## sulvanite-type Cu3TaS4 (space group P-43m)
hybrid DFT (HSE06) results
mean atomic volume: 21.7 Å³ per atom